According to r²SCAN, against HSE06's band edges, Sn$_{\mathrm{Sb}}$ in ordered ZnSiSb$_{0.5}$As$_{1.5}$ [C2, No. 5] has a deepest defect transition level, from the nearer of the VBM and CBM of 0.44 eV, an acceptor charge transition level referenced to the VBM of 0.44 eV, a classical energy barrier to non-radiative capture at the defect of 1.48 eV and an acceptor-related emission peak energy of 0.83 eV.

At the r²SCAN+rVV10, against HSE06's band edges level, H$_{\mathrm{i}}$ in PbCl2-type barium chlorobromide [Pnma, No. 62] shows a deepest defect transition level, from the nearer of the VBM and CBM of 2.51 eV, a donor CTL below the CB minimum of 2.51 eV, an acceptor charge transition level referenced to the VBM of 3.47 eV and a formation energy of interstitial H⁺ with the Fermi level at the valence band maximum of -0.83 eV.